Calculated properties

At the r2SCAN+DMFT on the frontier bands at 600 K, paramagnetic level, CaMoO3 [Pnma] (bands: r2scan, kelvin: 600) shows a paramagnetic DMFT energy gap in a low-energy model of the frontier bands of 0.0 eV and a persistent local magnetic moment along one axis in the paramagnetic state (frontier-band DMFT) of 1.1 μ_B.
At the r2SCAN+DMFT on the frontier bands at 600 K, paramagnetic level, Rb3Ti4F16 [P-4m2] (bands: r2scan, kelvin: 600) shows a paramagnetic DMFT energy gap in a low-energy model of the frontier bands of 0.0 eV and a persistent local magnetic moment along one axis in the paramagnetic state (frontier-band DMFT) of 0.7 μ_B.